NiCuMg2Ge2, (010)-cut slab, ~12 Å thick ({001} of the parent tetragonal lattice), outermost Mg replaced by In
functional: LDA
work function: 4.5 eV

monoclinic SnInPd3(100) surface (C2/m, No. 12), 9.7 Å thick film
functional: r2SCAN
work function: 4.3 eV

ScPd2Cu (I4/mmm), (100) surface, 8.0 Å film
functional: BEEF-vdW
work function: 4.1 eV

LaFeCN (P4/nmm), (100) surface, 3.6 Å film
functional: PBEsol
work function: 2.9 eV